| Crystal | Case | Theory | Remark | Ground-state N partial charge from intrinsic atomic orbitals [e] |
|---|---|---|---|---|
| Al₀.₂₅Ga₀.₇₅N with Si₃N₄ films on its polar faces | N atom (bonded to 2 Si at 1.64 to 1.65 Å with an angle of 151°; 3.8 Å from the defect's centre; 1.7 Å into the amorphous Si3N4 from the interface at the N face (000-1) of Al0.25Ga0.75N) at an N vacancy (charge -1; 1.4 Å into the amorphous Si3N4 from the interface at the N face (000-1) of Al0.25Ga0.75N) in a stack | HSE06 | one small model of the interface | -1.18 |
| model structure 3 for the SiO₂-on-Si(001) system | added N atom (bonded to 3 Si at 1.76 to 1.85 Å; 1.1 Å into the Si from the interface) at a Si dangling bond (backed by three Si, a centre of the Pb family) with N in place of the Si (charge 0; 1.1 Å into the Si from the interface) in a stack | HSE06 | one small model of the interface | -1.01 |